Computed values

Calculations on the reaction 1/2 O2(g) → O(surface) on dimerized Ge(100)-(2×1) surface with one Cl per dimer atom, after 6.3 O/nm² are adsorbed (1.28 nm² cell) with RPBE//r2SCAN+rVV10 (remark: r2SCAN+rVV10 missed its lab check on metals; a rebuilt layer, which a real surface needn't reach) yield a mean reaction energy between zero coverage and this coverage of -1.94 eV and a mean ΔE_rxn from 3.1 nm⁻² up to this coverage of -2.09 eV.